Simulation summary

Zr5WZn2 [#139] (on the lattice of Ti5WZn2) was studied in DFT-r2SCAN, where its electronic density of states near the Fermi level (within about 0.2 eV) equals 0.794 states/eV per atom.
Within DFT-r2SCAN, Nb3V5Ag [Imm2] is found to have an electronic density of states near the Fermi level (within about 0.2 eV) of 1.004 states/eV per atom.
ordered Ba2.5Sr0.5LaZn4 [#139] was studied in HSE12 (remark: doubtful), where its electronic density of states near the Fermi level (within about 0.4 eV) equals 0.684 states/eV per atom.
AgAlSiTe4 [#82] (+1.6% uniaxial strain along [001]) was studied in DFT-HSE06, where its conduction-band effective mass equals 0.48 m₀.
Rh6PtCu [#12] was studied in MACE-MPA-0 (machine-learned potential), where its ΔHf equals 0.0 eV atom⁻¹.
gold monosulfide [#225] was studied in r²SCAN+D3(BJ), where its electronic density of states near the Fermi level (within about 0.2 eV) equals 0.428 states/eV per atom and its average Fermi velocity equals 10.37 10⁵ m/s.
Within DFT-PBEsol, gamma-nickel orthosilicate (at 10 GPa) is found to have a total magnetic moment per atom of 0.6 μB per atom.
Mg2AlTaO6 [R3] was studied in DFT-r2SCAN, where its hole effective mass (harmonic mean over directions) equals 1.723 m₀, its shear modulus (VRH average) equals 115.1 GPa, its VRH Young's modulus equals 290.5 GPa, its C11 equals 372.8 GPa and its C12 equals 136.9 GPa.
carbon ditelluride [#60] (+1.6% biaxial strain in the (001) plane) was studied in HSE06+D3 (remark: doubtful), where its conduction-band effective mass equals 0.78 m₀.
Within DFT (LDA), Ba3PbO5 [P-43m] is found to have a calculated bandgap energy of 0.7 eV.
TiBi [#221] was studied in DFT-HSE06, where its electronic density of states near the Fermi level (within about 0.2 eV) equals 0.939 states/eV per atom and its average Fermi velocity equals 5.259 10⁵ m/s.
Within optB88-vdW, NbMo2Ni [R-3m] is found to have an electronic density of states near the Fermi level (within about 0.2 eV) of 0.979 states/eV per atom and an average Fermi velocity of 4.084 10⁵ m/s.
Within DFT-PBEsol, ordered FeRu2In0.5Ga0.5 [#123] is found to have a theoretical density of 10.62 g/cc, an average nearest-neighbor distance of 2.584 Å, a length of lattice vector a of 4.237 Å, a unit cell dimension c of 6.103 Å and an average distance from the Ru site to its 13 nearest neighbors of 2.749 Å.
Na3InCl6 [#148] was studied in WC, where its C33 equals 35.33 GPa, its C44 equals 10.88 GPa, its isotropic Poisson ratio (VRH) equals 0.297, its vL (polycrystal) equals 3.633 km s⁻¹, its shear sound speed (polycrystalline) equals 1.952 km s⁻¹ and its θD from the mean sound velocity equals 219.2 K.
Within DFT-r2SCAN, CdZn3Se3Te [R3m] (on the lattice of MgZn3Se3Te) is found to have a conduction-band effective mass of 0.12 m₀.
Nb2Co2GaAs [I-42d] (on the lattice of Nb2Co2GaSb) was studied in DFT-PBEsol, where its hole effective mass (harmonic mean over directions) equals 0.417 m₀.
Within DFT (LDA), H2Ca2O3 [P-3m1] is found to have a calculated bandgap energy of 3.7 eV.
Sr6TeS4Se [#12] was studied in DFT-HSE06, where its calculated smallest direct gap equals 3.334 eV and its hole effective mass (harmonic mean over directions) equals 0.516 m₀.
Within PET-OMat-S (machine-learned potential), RhPdNi2Sn2 [#99] is found to have a shear modulus (VRH average) of 18.43 GPa, a VRH Young's modulus of 53.04 GPa, a C11 of 163.6 GPa, a C12 of 141.5 GPa, a C13 of 119.5 GPa and a C33 of 215.6 GPa.
Within HISS, FeNb2S6 [#9] (remark: doubtful) is found to have a calculated bandgap energy of 0.4 eV.
Hf5Os4Co [#123] (-3% biaxial strain in the (001) plane) was studied in DFT-PBEsol, where its out-of-plane strain ε⊥ for the (001) orientation equals 3.529 %.
Within WC, ScInPbCl6 [#149] is found to have a ΔHf of -1.7 eV atom⁻¹.
Within DFT-r2SCAN, Al3Cu4 [I4/mmm] (+1% uniaxial strain along [001]) is found to have a mean atomic volume of 13 Å³/atom.
ZrRuCoGe [#215] was studied in DFT-r2SCAN, where its electronic density of states near the Fermi level (within about 0.4 eV) equals 0.242 states/eV per atom, its spin polarization near the Fermi level equals 89.14 %, its largest single-site spin moment (m_max) equals 1.243 μB and its energy difference ΔE with respect to the F-43m ordered configuration equals -43.04 meV/atom.